First-principles data

Crystal; Space group; Functional; Remark; Net moment [μB per atom]
Gd2TaO5; P-1; r²SCAN; the magnetic order is undecided; 0.00
tetragonal ThCo; I4_1/amd; r²SCAN; -; 0.00
tetragonal TaRh6Sb; P4/mmm; r²SCAN; -; 0.00
orthorhombic CuSiO; Cmcm; r²SCAN; -; 0.00
monoclinic SrLa3SbSe4; P2/m; r²SCAN; -; 0.00
NiAs-type CoSe; -; r2SCAN+rVV10; -; 0.69
monoclinic Sr2InSbO6; P2_1/c; r²SCAN; -; 0.00
hexagonal Fe3Ni17Ge4; P-62m; r²SCAN; -; 0.64